BaMg4Ga2Si [P4/mmm] by PET-OMAD-S (machine-learned potential) → lowest optical phonon frequency at Γ (imaginary shown as negative) 75.42 cm^-1
HfPbSi2CGe3 [Cm] by LDA (remark: doubtful: it includes the strain energy of another functional's geometry) → ΔHf 0.32 eV/atom
Sc9HfZr2 [Immm] by MACE-MPA-0 (machine-learned potential) → ΔHf 0.05 eV/atom
intermetallic YRuZn2 [#139] by PET-OMAD-S (machine-learned potential) (remark: without LO-TO splitting) → top zone-centre optical mode 240 cm^-1
CsPdI3 [C2/m] by r²SCAN → mean atomic volume 45.4 Å^3/atom
Sr2AgCuO4 (strontium silver copper oxide) [#12] by TASK → theoretical lowest direct bandgap 0.874 eV
AuBaSi2P3 [#11] by PBEsol → mean atomic volume 22.5 Å^3/atom
BeCu2SiS4 [I-42m] by PBEsol (remark: without LO-TO splitting) → top zone-centre optical mode 570 cm^-1
Co2SbAsS2 [#4] by HISS (remark: without LO-TO splitting) → top zone-centre optical mode 422 cm^-1
SnGe8C [R3m] by LDA → ΔHf 0.33 eV/atom
intermetallic ZrAl2Ga [#139] by r²SCAN (remark: without LO-TO splitting) → top zone-centre optical mode 305 cm^-1
AlGa4PSb4 [#160] by r²SCAN → mean atomic volume 27.2 Å^3/atom